DFT results

Compound & System & Method & Remark & Infrared intensity I⊥ (per cell, field perpendicular to the surface plane) [km/mol] \\
\hline
Q³ α-cristobalite SiO2(101) surface (4.9 SiOH nm⁻²) & band of the Si-O stretch of OH bonded to Hf and Si (one mode per cell) at the reacting site after the step O-H* + Hf(OMe)4 → O-Hf(OMe)3* + MeOH, cell covering 1.6 square nanometres & DFT (PBEsol) & not checked against measurements; the product may have lower forms & 38 \\